DFT results

IrSb3 in Im-3, on the lattice of CoSb3; GGA-PBE; average nearest-neighbor distance ⟨dNN⟩ 2.578 Å; mean Ir-site bond distance (CN = 6) 2.578 Å
Li4N4NbSc in No. 10, -3% uniaxial strain along [100], other dimensions held; GGA-PBEsol; average nearest-neighbor distance ⟨dNN⟩ 2.019 Å; shortest N–X distance (X in the first shell) 1.960 Å; maximum first-shell N–neighbour separation r_max 2.210 Å